Calculated properties

We ran scalar-relativistic r²SCAN on a neutral Se atom interacting with a neutral Rh atom in vacuum (lowest state identified, negative values mean the rhodium end is negative) and found that its dipole moment (1.3 Å apart) is 0.09 D, its dipole moment (1.4 Å apart) is 0.48 D, its dipole moment (1.5 Å apart) is 0.31 D, its dipole moment (1.6 Å apart) is 0.58 D, its dipole moment (1.8 Å apart) is 1.72 D and its dipole moment (2 Å apart) is 2.37 D.

We ran TASK on MgPd5P (P4/mmm) (remark: not checked against measurements) and found that its product ρλ of resistivity and mean free path (constant mean free path, along a) is 21.4 ×10⁻¹⁶ Ω m², its product ρλ of resistivity and mean free path (constant mean free path, along c) is 13.8 ×10⁻¹⁶ Ω m² and its product ρλ of resistivity and mean free path (constant mean free path, averaged over directions) is 18.1 ×10⁻¹⁶ Ω m².

We ran rev-vdW-DF2 on the band of the umbrella of CH3 bonded to C (mixed with the wag of CH2 bonded to C and N; 3 modes per cell) at the reacting site after the step O-H* + Hf(NEtMe)4 → O-Hf(NEtMe)3* + HNEtMe on α-cristobalite SiO2(101) with 4.9 single silanols per nm² (1.6 nm² cell) (remark: such values missed their lab check in r2SCAN+rVV10; the product may have lower forms) and found that its harmonic wavenumber (intensity-weighted mean) is 1353 cm-1.

When an added O atom (bonded to 2 Hf at 1.88 to 1.95 Å with an angle of 137°; 4.3 Å into the amorphous HfO2 from the electrode's outer plane) at interstitial O (4.3 Å into the amorphous HfO2 from the electrode's outer plane) in a stack of TiN(001)–amorphous HfO₂–TiN(001) junction with O added at an areal density of 5.2 nm⁻² is calculated with LAK ΔSCF on r²SCAN geometries (remark: atoms' shifts narrowly missed their lab check; one small model of the interface; the stack has a lower, rebuilt form; includes a wider rearrangement of the stack; atoms move off their sites; the oxide's binding energies are probably too high), the core-level O 1s binding energy (from the Fermi level, calibrated to one measured line) is 529.54 eV.

When a Si atom (in C3H9Si; bonded to 3 C, and to N of the surface) of the adsorbed product of the step N-H* + SiMe3(NMe2) → N-SiMe3* + HNMe2 on aminated m-HfO₂(001) (3.8 μ-NH₂ nm⁻², 3.8 μ-OH nm⁻²) (adsorption density 0.95 nm⁻²) is calculated with r²SCAN ΔSCF on r²SCAN+rVV10 geometries (remark: its lab check passed, but had no case like this; the surface is metastable, as it has a lower form; the product may have lower forms), the core-level Si 2p3/2 binding energy (from the vacuum level of the adsorbate-free surface, calibrated to one measured line) is 104.71 eV.

When gaseous B(vinyl)3 (name: trivinylborane) is calculated with PBE0-D3(BJ)//ωB97X-D3(BJ) (remark: not checked against measurements), the vertical ionization energy is 9.45 eV, the adiabatic ionization energy is 8.74 eV, the vertical electron affinity is 0.63 eV, the adiabatic electron affinity is 0.85 eV and the anion vertical detachment energy is 0.86 eV.

We ran ωB97X-D3(BJ) on the gas-phase reaction Ru(chd)(CO)2 + C6H5OH → RuH(OC6H5)(chd)(CO)2 (second reactant: a molecular model of a phenolic hydroxyl; surface modeled: an oxidised carbon mask, or a resist; chd: 1,3-cyclohexadiene) and found that its Hirshfeld charge on the Ru in the first reactant is 0.30 e, its H-O distance (reacting bond in the second reactant) is 0.96 Å and its H-O Mayer bond order (reacting bond in the second reactant) is 0.96.

When the reaction Al(acac)2* + F* + Sn(acac)2(g) → Al(acac)3* + SnF(acac)(g) at the added Al atom (originally bonded to 5 F) on α-AlF₃(01-12) carrying one AlF₃ adspecies (1.92 nm² surface cell) is calculated with ωB97M-V//r²SCAN+rVV10 (remark: not checked against measurements; a state may be metastable; crowded by its periodic images), the reaction energy of the ligand's uptake is -0.52 eV.

When the gas-phase dissociative ionization e⁻ + 4-NCC6H4NH2 → C6H6N⁺ (SMILES Nc1cc[c]cc1) + CN + 2 e⁻ (parent molecule: 4-aminobenzonitrile) is calculated with CCSD(T)//ωB97X-D3(BJ), the thermochemical threshold energy at 0 K is 13.56 eV.

When the reaction (CH₃)₂NNH₂* + O* → CH₃N(CH₂)NH₂* + OH* on the Mo(110) surface is calculated with harmonic transition-state theory on RPBE//rev-vdW-DF2, the log10 of the forward rate constant in s⁻¹ (200 °C, per site at unit coverages) is -1.9, the log10 of the forward rate constant in s⁻¹ (300 °C, per site at unit coverages) is 0.6, the log10 of the forward rate constant in s⁻¹ (400 °C, per site at unit coverages) is 2.3 and the log10 of the backward rate constant in s⁻¹ (300 °C, per site at unit coverages) is 5.0.

When interstitial Zn (Znᵢ) in 4H-SiC (#186) (lowest-energy state along the hop path) is calculated with r²SCAN (remark: a rival form or path lies close; not checked against measurements), the lowest principal value of the elastic dipole (positive if it expands the crystal) (charge 0) is 17.1 eV, the middle principal value of the elastic dipole (positive if it expands the crystal) (charge 0) is 18.8 eV and the highest principal value of the elastic dipole (positive if it expands the crystal) (charge 0) is 29.2 eV.

When a Zn atom (bonded to 4 O; 2.67 Å from the defect) at interstitial H (charge +1; as a hydroxyl; nearest metals Zn at 2.3 Å, Zn at 2.4 Å, Zn at 2.5 Å, Zn at 2.7 Å and Zn at 2.7 Å) in amorphous Ga-Zn oxide (Ga:Zn = 1:5) is calculated with r²SCAN (remark: such values missed their lab check; a learned potential made the glass; includes a lasting rearrangement of the glass; the sign means little, as η is near 1), the quadrupole coupling C_Q of ⁶⁷Zn is 17.2 MHz and the field-gradient asymmetry η is 0.97.